DFT results

Within transition-state theory on r2SCAN+rVV10, the etch step (*Si)2(*SiCl)Si• + SF4(g) → (*Si)2(*SiCl)SiF + SF3(g) (the dangling bond taking F from SF4) on Si(100)-(2×1):Cl with one Cl on each dimer atom (1.18 nm² surface cell) (remark: this method missed its lab check on barriers; semilocal DFT tends to lower or remove radicals' barriers) is found to have a log10 r (r in s⁻¹ per free site) from the gas phase at 1 Torr, 25 °C of 3.6, a log10 r (r in s⁻¹ per free site) from the gas phase at 1 Torr, 250 °C of 2.9, a log10 r (r in s⁻¹ per free site) from the gas phase at 1 Torr, 600 °C of 2.8, a log10 of the kinetic constant in s⁻¹ for the adsorbed molecule passing over the barrier at 25 °C of 8.9, a log10 of the kinetic constant in s⁻¹ for the adsorbed molecule passing over the barrier at 250 °C of 10.9 and a log10 of the kinetic constant in s⁻¹ for the adsorbed molecule passing over the barrier at 600 °C of 12.0.

The reaction O-H* + TiF4 → O-TiF3* + HF (first ligand exchange) on SiO2(101) (α-cristobalite, 4.9 single silanols/nm²) (1.63 nm² supercell) was studied in transition-state theory on HSE06-D3(BJ)//r2SCAN+rVV10 (remark: r2SCAN+rVV10 missed its lab check on barriers; the products lie above the transition state), where its log10 of the barrier-crossing rate in s⁻¹ per vacant site from the gas phase at 200 °C and 1 Torr equals 1.9, its log10 of the barrier-crossing rate in s⁻¹ per vacant site from the gas phase at 300 °C and 1 Torr equals 1.6, its log10 of the barrier-crossing rate in s⁻¹ per vacant site from the gas phase at 400 °C and 1 Torr equals 1.3, its base-10 log of the elementary-step rate constant, in s⁻¹, from the adsorbed initial state at 100 °C equals 1.8, its base-10 log of the elementary-step rate constant, in s⁻¹, from the adsorbed initial state at 200 °C equals 3.9 and its base-10 log of the elementary-step rate constant, in s⁻¹, from the adsorbed initial state at 300 °C equals 5.3.